DFT results

Al2MgGeO6 (space group R3) by MACE-MPA-0 (machine-learned potential) → volume per atom 9.3 Å^3/atom
GaAuLaCa (space group P4_2/mmc) by PET-OMat-S (machine-learned potential) → volume per atom 26.1 Å^3/atom
SbGa3S4Te2 (space group Cm) by DFT-r2SCAN → volume per atom 28.0 Å^3/atom
Al2Cu3FeHf2 (space group P3m1) by r2SCAN+rVV10 → volume per atom 14.7 Å^3/atom